crystal	system	method	remark	log10(reaction probability per collision from the gas) at 300 °C, site blocking by the layer ignored
the reaction Ru(CH2CHCH2)2(cod)* → Ru(cyclo[CCH2CH2CHCHCH2CH2CH])(CH2CHCH2)2* + H* on Ru(0001) precovered with 7.5 CO per nm²	1.59 nm² cell, cod: 1,5-cyclooctadiene	harmonic transition-state theory on r2SCAN+rVV10//rev-vdW-DF2	the same calculation in rev-vdW-DF2 missed its lab check on clean surfaces' barriers; the barrier may be too high, as the path starts above the reactants' lowest state; any barrier to entering the layer is left out; may be too fast, as any rise to the separated fragments isn't counted	-0.1